Computed values

Ni2Y5As in I4/mcm by PBEsol+DMFT at 600 K with a fixed double counting, paramagnetic => paramagnet's gap by DMFT 0.0 eV, mass enhancement by DMFT 1.05, electronic heat capacity coefficient γ by DMFT, per formula unit 18.7 mJ/(mol K²), largest instantaneous local moment along one axis by DMFT 1.03 μB, paramagnet's largest lasting local moment along one axis by DMFT 0.04 μB
Ti4FeMgO10 in Amm2 by HSE06 => theoretical least direct gap 2.05 eV, density 3.94 g/cm³, energy above competing phases 0 meV/atom [expt.: Mg0.5Fe0.5Ti2O5 (alloy, pseudobrookite, Cmcm): density = 3.904 g/cm³ (X-ray)]
GeI3 in R-3, (0001) surface by r²SCAN+rVV10 => surface energy 0.10 J/m²
Ti2Si in I4/mcm, (112) surface by r2SCAN => work function 3.67 eV
MnC6O2N6H8 in C2/m by the RPA on the spins' coupling (on r²SCAN+U's orbitals) (remark: too small to rank the orders) => lead of parallel spins by the RPA 0.0 meV per magnetic atom
ZnBaOSe in Cmcm by r²SCAN+rVV10 => bulk modulus 63 GPa
Tl8S3I2 in C2/m by r²SCAN+rVV10 => bulk modulus 15 GPa
GaRh3La2 in R-3m by the RPA on formation and cohesion (on r²SCAN's orbitals) => formation energy by the RPA -0.757 eV per atom